DFT results

formula & symmetry & system & theory & remark & result \\
\hline
PtNi$_2$ & No. 139 & constrained to the FeNi$_2$ lattice & LAK & - & calculated band gap 0.00 eV \\
Ta$_2$ZrC$_3$ & No. 139 & - & rSCAN & doubtful: it includes the strain energy of another functional's geometry & formation energy -0.85 eV per atom \\
ZnSiN2 & R3m & - & PET-MAD-S 1.6 (machine-learned potential) & - & volume 10.4 Å³ per atom \\
CaVAsO$_6$ & No. 8 & +1% biaxial strain in (001), no Poisson relaxation & r2SCAN meta-GGA & doubtful & hole mass (harmonic mean over directions) 6.805 m_e \\